Computed values

PET-MAD-S 1.6 (machine-learned potential) gives Fe<sub>2</sub>Nb<sub>2</sub>Sc<sub>2</sub>SiGe<sub>3</sub> in #8 a volume of 15.8 Å^3/atom.
HSE06+D3 predicts that niobium trisulfide-I (-1.6% isotropic strain within the (001) plane) has a volume of 18.6 Å^3/atom.
r²SCAN predicts that La<sub>2</sub>Mg in #139 has a volume of 33.2 Å^3/atom.
MACE-MPA-0 (machine-learned potential) gives LiYBaS<sub>3</sub> in #11 a volume of 25.2 Å^3/atom.
rVV10 gives C<sub>2</sub>H<sub>6</sub>Hg in #14 (under an applied pressure of 0.5 GPa) a volume of 10.2 Å^3/atom.
LAK gives Pt<sub>2</sub>TiZrSi<sub>2</sub> in #160 a volume of 18.3 Å^3/atom.
r²SCAN gives TaSi<sub>6</sub>CGe<sub>6</sub> in #160 a volume of 20.0 Å^3/atom.
r2SCAN+D3(BJ) predicts that SrBa<sub>2</sub>I<sub>6</sub> in #189 has a volume of 40.3 Å^3/atom.